Computed values

At the DFT (LDA) level, the (10-10) surface of Ge$_3$C [P6$_3$mc] (12.5 Å film) (remark: doubtful: it includes the strain energy of another functional's geometry) shows a surface energy of 0.5 J/m².